{"formula": "AlSr3O4F", "sg": "I4/mcm", "xc": "DFT-r2SCAN", "isochoric specific heat at 298 K [J/(g K)]": 0.492}
{"formula": "ZrCu2Ba2S5", "sg": "C2/m", "xc": "DFT-r2SCAN", "isochoric specific heat at 298 K [J/(g K)]": 0.356}
{"formula": "Mg3B7O13F boracite", "xc": "DFT-r2SCAN", "isochoric specific heat at 298 K [J/(g K)]": 0.834}
{"formula": "SnSm2S5", "sg": "Pbam", "xc": "DFT-r2SCAN", "isochoric specific heat at 298 K [J/(g K)]": 0.317}
{"formula": "InCs6As3", "sg": "P21/m", "xc": "r2SCAN+rVV10", "isochoric specific heat at 298 K [J/(g K)]": 0.216}
{"formula": "Li7SbO6", "sg": "R3", "xc": "DFT-r2SCAN", "isochoric specific heat at 298 K [J/(g K)]": 0.932}
{"formula": "MoInMg2O6", "sg": "P1", "xc": "r2SCAN+U", "isochoric specific heat at 298 K [J/(g K)]": 0.531}
{"formula": "KClF6", "sg": "R-3", "xc": "DFT-r2SCAN", "isochoric specific heat at 298 K [J/(g K)]": 0.909}
{"formula": "α-BeO", "xc": "DFT-r2SCAN", "isochoric specific heat at 298 K [J/(g K)]": 1.00}
{"formula": "Ba4ZrSe6", "sg": "R-3c", "xc": "r2SCAN+rVV10", "isochoric specific heat at 298 K [J/(g K)]": 0.239}
{"formula": "HgAsO3", "sg": "P-31m", "xc": "DFT-r2SCAN", "isochoric specific heat at 298 K [J/(g K)]": 0.282}
{"formula": "BaBPO5", "sg": "P3121", "xc": "DFT-r2SCAN", "isochoric specific heat at 298 K [J/(g K)]": 0.472}
{"formula": "Sr6YSc(BO3)6", "sg": "R-3", "xc": "DFT-r2SCAN", "isochoric specific heat at 298 K [J/(g K)]": 0.536}
{"formula": "NiTi4P6O24", "sg": "R-3", "xc": "r2SCAN+U", "isochoric specific heat at 298 K [J/(g K)]": 0.682}
{"formula": "Ta2O5", "sg": "Pbam", "xc": "DFT-r2SCAN", "isochoric specific heat at 298 K [J/(g K)]": 0.295}
{"formula": "SnCa2I6", "sg": "P-31m", "xc": "r2SCAN+rVV10", "isochoric specific heat at 298 K [J/(g K)]": 0.229}